Compound	Space group	Case	Method	Remark	Result
F6InNaRb2	I4/m	-	r2SCAN meta-GGA	doubtful	volume 16 Å³/atom
α-SnSe	Pnma	-1.6% uniaxial strain along [100]	r2SCAN+rVV10	-	energy relative to the unstrained cell 1.019 meV/atom; uniaxial stress, positive in tension -0.753 GPa